## BaSrMnS₃ in Pnma, no. 62
r²SCAN results
average spin moment per Mn atom including induced moments: 4.9 μB

## Na₃HfV₂S₆ in C2/m, no. 12
r²SCAN results
average spin moment per V atom including induced moments: 2.5 μB

## Zn₂MnWO₆ in P2₁/c, no. 14
r2SCAN+U results
average spin moment per Mn atom including induced moments: 5 μB

## CrSnMoO₆ in P4₂nm, no. 102
r2SCAN+U results
average spin moment per Cr atom including induced moments: 3 μB
average spin moment per Mo atom including induced moments: 1 μB

## GdWO₄Cl in C2/m, no. 12
r²SCAN results
average spin moment per Gd atom including induced moments: 7 μB

## SrGdAgSe₂S in Cmcm, no. 63
r2SCAN+rVV10 results
average spin moment per Gd atom including induced moments: 7 μB

## SrEuBi4 in Amm2
r2SCAN+U results
average spin moment per Eu atom including induced moments: 6.99 μB

## Ag₃CrF₇ in Cmmm, no. 65
r²SCAN results
average spin moment per Cr atom including induced moments: 2 μB